With r2SCAN+rVV10, we obtain for rhombohedral BrCu2FGa2La4Si2 (space group R3m, #160) an energy of formation of -1.31 eV per atom. Calculations on cubic Be7Pd8Zn (space group Pm-3m, #221) with r²SCAN yield an energy of formation of -0.55 eV per atom. Calculations on tetragonal Pd21Rh3Y8 (space group P4mm, #99) with r²SCAN yield an energy of formation of -0.83 eV per atom. Calculations on orthorhombic O2Rb2Sr (space group Pbcn, #60) with HSE yield an energy of formation of -1.57 eV per atom. Calculations on tetragonal Ba5O13Sn4 (space group I4/mmm, #139) with r²SCAN yield an energy of formation of -2.51 eV per atom. With r²SCAN, we obtain for orthorhombic Cu7K2S6Zn (space group Cmm2, #35) an energy of formation of -0.56 eV per atom. With HSE, we obtain for ZnGa4SnSi3O15 (space group P21/m) an energy of formation of -2.20 eV per atom. With r2SCAN+rVV10, we obtain for hexagonal EuHg4P12Te (space group P-6, #174) an energy of formation of -0.12 eV per atom. With HSE06+D3, we obtain for trigonal BiF6Li (space group P-3, #147) an energy of formation of -2.17 eV per atom. Calculations on trigonal Br2CLa2 (space group P-3m1, #164) with r2SCAN+D4 yield an energy of formation of -1.40 eV per atom. Calculations on orthorhombic GeMg3O20Ta6 (space group Cmm2, #35) with HSE yield an energy of formation of -2.82 eV per atom. With r2SCAN+rVV10, we obtain for orthorhombic MgSe3Sn (space group Fddd, #70) an energy of formation of -0.81 eV per atom. Calculations on triclinic Ag7In7MnSe4Te12Zn (space group P1, #1) with r2SCAN+rVV10 yield an energy of formation of -0.39 eV per atom. With r²SCAN, we obtain for Mo2N3 (space group P63/mcm) an energy of formation of -0.50 eV per atom. With rev-vdW-DF2, we obtain for tetragonal Co2Ga4GeZn (space group P42/m, #84) an energy of formation of 0.18 eV per atom. With r²SCAN, we obtain for hexagonal KPSn (space group P63mc, #186) an energy of formation of -0.44 eV per atom. With r²SCAN, we obtain for Nb3C2As (space group P63/mmc) an energy of formation of -0.65 eV per atom. Calculations on rhombohedral BiNiO3 (space group R3, #146) with r2SCAN+U yield an energy of formation of -1.18 eV per atom. Calculations on monoclinic Nb3O26SbTi8 (space group P2/m, #10) with r²SCAN yield an energy of formation of -3.00 eV per atom. With r²SCAN, we obtain for tetragonal N5Nb4 (space group P-4m2, #115) an energy of formation of -1.17 eV per atom. With r2SCAN+rVV10, we obtain for hexagonal AcCsO2 (space group P63/mmc, #194) an energy of formation of -2.80 eV per atom. With HSE, we obtain for tetragonal Al4BGaLa6O24Sc4 (space group I-4c2, #120) an energy of formation of -3.37 eV per atom. Calculations on orthorhombic CrCuO4 (space group Cmcm, #63) with r2SCAN+rVV10 yield an energy of formation of -1.47 eV per atom. Calculations on trigonal In3Te2 (space group P-3m1, #164) with r2SCAN+rVV10 yield an energy of formation of -0.31 eV per atom.